First-principles data

K2SbF5 in #63 by r²SCAN+SOC => valence-band spin-splitting energy 0.00 meV, α (VB spin splitting) 0.00 eV Å, spin-splitting energy ΔE (CB) 0.00 meV, spin-splitting parameter α of the conduction band 0.00 eV Å
Zn3CaSr2 in #123 by r2SCAN meta-GGA => interband imaginary permittivity ε″ at 3 eV 4.2, interband imaginary permittivity ε″ at 5 eV 4.2
Ta2RhSe6 in C2/m by r²SCAN+rVV10 => Vzz at the Rh nucleus 4.23 ×10²¹ V/m², ηQ(Rh) 0.62, Vzz at the Ta nucleus -17.9 ×10²¹ V/m², ηQ(Ta) 0.46, absolute value of eQV_zz/h at the tantalum nucleus 1373 MHz, highest NQR transition frequency for Ta 288 MHz
SnIn2Sr in #11 by r2SCAN meta-GGA => electron occupation of the 5p subshell per tin atom 3.0, EF-referenced center of mass of the occupied Sn 5p partial DOS -3.07 eV
AgSrF6 in #2 by r2SCAN meta-GGA => stiffness matrix element C11 99.1 GPa, stiffness matrix element C12 29.5 GPa, stiffness matrix element C13 41.8 GPa, stiffness matrix element C22 66.1 GPa, stiffness matrix element C23 43.7 GPa, stiffness matrix element C33 71.4 GPa
Al5Rh6Ti in #65 by r2SCAN meta-GGA => reflectance at a wavelength of 450 nm 47 %, reflectance at a wavelength of 550 nm 42 %, reflectance at a wavelength of 633 nm 42 %, reflectance at a wavelength of 650 nm 42 %
SnSr2Se3 in #164 by r²SCAN+rVV10 => formation energy from the elements -1.70 eV per atom
ZnCo4Nb in #216 by r2SCAN meta-GGA => niobium 4d density of states at the Fermi energy per eV per niobium atom 0.96, cobalt 3d density of states at the Fermi energy per eV per cobalt atom 1.28, zinc 3d density of states at the Fermi energy per eV per zinc atom 0.016